Calculated properties

lone Mo adatom on a single pseudomorphic Mo layer supported on Ru(0001) / DFT (PBEsol) (remark: the same calculation in r2SCAN+rVV10 missed its lab check on metal adatoms; the added element's arrangement is assumed) / adatom adsorption energy, E_ads = E(slab+atom) − E(slab) − E(atom) -6.025 eV
one adsorbed Mn atom on an Cu(111) substrate / RPBE (remark: the same calculation in r2SCAN+rVV10 missed its lab check on metal adatoms) / adatom adsorption energy, E_ads = E(slab+atom) − E(slab) − E(atom) -2.042 eV
a single Ru adatom on Mo(110) with Ta in a quarter of its top layer / RPBE (remark: the same calculation in r2SCAN+rVV10 missed its lab check on metal adatoms; the added element's arrangement is assumed) / adatom adsorption energy, E_ads = E(slab+atom) − E(slab) − E(atom) -5.781 eV
individual W ad-atom on W(110) whose topmost layer has one in four atoms replaced by Mn / RPBE (remark: the same calculation in r2SCAN+rVV10 missed its lab check on metal adatoms; the added element's arrangement is assumed) / adatom adsorption energy, E_ads = E(slab+atom) − E(slab) − E(atom) -6.573 eV